DFT results

| crystal | space group | system | theory | remark | result |
|---|---|---|---|---|---|
| Mg4Ag3Au | #229 | (001) biaxial strain, ε = -2.25% | r²SCAN | doubtful: the k-mesh, or the interpolation on it, may be too coarse | E(ε) − E(0) 4.968 meV atom⁻¹ |
| ordered Sn0.125Si0.375Ge0.5 | #38 | strained +3.6% in shear between [100] and [001] | GFN1-xTB (tight binding) | - | E(ε) − E(0) 3.489 meV atom⁻¹; τ_shear 1.302 GPa |
| InGaO3 | Cm | +2.4% biaxial strain in the (001) plane | GGA-PBEsol | - | E(ε) − E(0) 6.901 meV atom⁻¹; avg. in-plane stress (+ = tension) 4.080 GPa |
| Ru9Rh | P-6m2 | +1.2% biaxial strain in the (0001) plane | GFN1-xTB (tight binding) | - | E(ε) − E(0) 5.532 meV atom⁻¹; avg. in-plane stress (+ = tension) 4.885 GPa |
| NbBi | #109 | +1.6% (001) biaxial strain, out-of-plane dimension fixed | PET-MAD-S 1.6 (machine-learned potential) | - | E(ε) − E(0) 11.41 meV atom⁻¹; avg. in-plane stress (+ = tension) 4.680 GPa |
| elemental silicon-II | - | +2.4% [110] uniaxial strain | GGA-PBE | doubtful | E(ε) − E(0) 4.914 meV atom⁻¹ |
| BaPbZr2O6 | #107 | +1% [100] uniaxial strain | GGA-PBEsol | - | E(ε) − E(0) 0.835 meV atom⁻¹; uniaxial normal stress (compression negative) 2.018 GPa |
| Zr2CN | #12 | (001) biaxial strain, ε = +1.2% | PET-MAD-S 1.6 (machine-learned potential) | - | E(ε) − E(0) 5.546 meV atom⁻¹; avg. in-plane stress (+ = tension) 5.714 GPa |